First-principles data

| Formula | Space group | Theory | Remark | Formation energy per atom [eV atom⁻¹] |
|---|---|---|---|---|
| RbNa2H3 | Immm | LDA | doubtful: it includes the strain energy of another functional's geometry | -0.27 |
| Ba5Sb4O15 | P-3m1 | r2SCAN+D3(BJ) | - | -2.34 |
| Tl2SeBr6 | I4/m | LDA | - | -0.75 |
| ZrNb3C3 | R3m | MS0 | - | -0.53 |